crystal	symmetry	system	method	remark	calculated band gap [eV]	experiment
triclinic Ga2HgTe2Se2	P1	-	SCAN	-	1.03	-
(11-20) rhombohedral Sn2Pb3S2Se3 surface	R3m	6.3 Å slab	HSE06	doubtful: the cells may differ in a second way, such as a distortion that only some of them made, so their differences needn't come from the stated change	0.91	-
(11-20) hexagonal GaInV4C2 surface	P-6m2	4.4 Å slab	r2SCAN+rVV10	-	0.00	-
orthorhombic Al4FeY	Pmma	-	HSE06	-	0.00	-
monoclinic Sb6S4Se2Te3	Cm	-	GW (G0W0@r2SCAN)	-	0.57	-
In2BiTe	Cmcm	-	r2SCAN	-	0.00	-
SnInS2Br	P21/m	sheet, 2 layers	HSE06	-	2.26	-
monoclinic Ga2Rh4La3	C2/m	-	HSE06	-	0.00	-
NaNiO2	Pmmn	(100) surface, 8.4 Å film	PBEsol+DMFT	-	0.00	-
LaY2In6	P6/mmm	(10-10) surface, 22.1 Å film	PBEsol	-	0.00	-
Sn3TeSe3	P21/m	-	r2SCAN+rVV10	-	0.00	-
CdHg4Te5	I-4m2	(100) surface, 6.9 Å film	r2SCAN	-	1.03	bulk Hg0.8Cd0.2Te (alloy, F-43m): band gap = 0.16 eV (298 K, optical absorption)